Computed values

At the r2SCAN level, Cs3KAu2AsP (Pm) (+1% biaxial strain in the (001) plane) (remark: without LO-TO splitting) shows a highest phonon wavenumber at q = 0 (without LO–TO splitting) of 289 cm-1.
According to PBEsol, AlAuTi (P-6m2) (remark: without LO-TO splitting) has a highest phonon wavenumber at q = 0 (without LO–TO splitting) of 344 cm-1.
At the r2SCAN level, Al$_{3}$NiIr$_{2}$Ti$_{3}$ (P-62m) (biaxially strained by +4.5% in the (0001) plane, cell otherwise fixed) (remark: without LO-TO splitting) shows a highest phonon wavenumber at q = 0 (without LO–TO splitting) of 314 cm-1.
According to rVV10, Na2RuBr6 (R-3) (remark: without LO-TO splitting) has a highest phonon wavenumber at q = 0 (without LO–TO splitting) of 222 cm-1.
According to PBEsol, LuZrTi2P2 (I4mm) (+1.5% biaxial strain in the (001) plane) (remark: without LO-TO splitting) has a highest phonon wavenumber at q = 0 (without LO–TO splitting) of 340 cm-1.
At the PBEsol level, Pt2Si (I4/mmm) (remark: without LO-TO splitting) shows a highest phonon wavenumber at q = 0 (without LO–TO splitting) of 323 cm-1.
According to r2SCAN, AuCaSb (P6$_{3}$mc) (uniaxially strained by +2.4% along [1-100]) (remark: without LO-TO splitting) has a highest phonon wavenumber at q = 0 (without LO–TO splitting) of 211 cm-1.
At the PBEsol level, AlB3P3As (Pm) (remark: without LO-TO splitting) shows a highest phonon wavenumber at q = 0 (without LO–TO splitting) of 761 cm-1.